First-principles data

At the HSE06 level, cubic cesium tin tribromide ((111) in-plane biaxial strain of -1.2%) shows a calculated band gap of 0.51 eV.

At the PBEsol level, bcc elemental iron (Im-3m) shows a volumetric mass density of 8.471 g cm⁻³, a mean NN distance of 2.423 angstrom, a cell parameter a of 2.798 angstrom and a mean distance between the iron site and the 8 closest atoms of 2.423 angstrom. In the lab, Fe (Im-3m) shows a density of 7.86 g/cm³ (α (bcc)) and a = 2.866 Å (bcc, polycrystal, 298 K, high-purity vacuum-melted iron).

According to PBEsol+D3(BJ), GaAl2N3 (Immm) (uniaxial [100] strain of +1.6%) (remark: doubtful) has a CBM effective mass of 0.37 mₑ.

At the PBEsol level, Be3ZnO3Se (Pm) (uniaxial [100] strain of -1.5%) shows a CBM effective mass of 0.38 mₑ.